With r2SCAN on HSE06 geometries, we obtain for a C–Au defect pair (C$_\text{i}$–Au$_\text{Si}$) in diamond cubic elemental silicon (spin-1/2 center with charge -2, near-Cs symmetry) (remark: another electronic state than HSE06's) a total net spin on gold atoms of 0.10 electrons, a total net spin on carbon atoms of 0.16 electrons and a total net spin on silicon atoms of 0.74 electrons.